Simulation summary

r2SCAN predicts that Cu₃(P₂O₇)₂ (No. 14) has a compression modulus of 38 GPa.
r2SCAN predicts that ScTi₅Co₆ (No. 71) has a PDOS(EF) of scandium 3d orbitals per eV per atom of Sc of 0.38, a PDOS(EF) of titanium 3d orbitals per eV per atom of Ti of 0.66 and a PDOS(EF) of cobalt 3d orbitals per eV per atom of Co of 0.18.